First-principles data

| crystal | space group | method | result |
|---|---|---|---|
| CrPaTe4 | #12 | r²SCAN+rVV10 | Cr–Te nearest-neighbor distance 2.80 Å; Pa–Te nearest-neighbor distance 2.96 Å |
| Rh4Ge3P | Pm | DFT-r2SCAN | Rh–P nearest-neighbor distance 2.34 Å; Rh–Ge nearest-neighbor distance 2.43 Å |